DFT results

1. WMoCo (space group Imm2): r²SCAN (remark: without LO-TO splitting) highest phonon wavenumber at q = 0 (without LO–TO splitting) 214 cm⁻¹